Task: estimate the HSE result for Mg on Si's site next to S on C's site in 4H-SiC [P63mc] (4H polytype, charge +1, spin 1/2, on the quasi-cubic site of C and the quasi-cubic site of Si, about C1 symmetry, nucleus: C with 3 Si at 1.85 to 1.87 Å and 1 Mg at 2.10 Å, with the most spin).
Answer: ¹³C hyperfine tensor eigenvalue with the smallest absolute value -1.75 MHz, A(¹³C) principal value (second largest in magnitude) -1.91 MHz, largest-magnitude principal component of the carbon-13 HFC tensor 133 MHz and core spin-polarisation contribution to the ¹³C Fermi contact term -51.9 MHz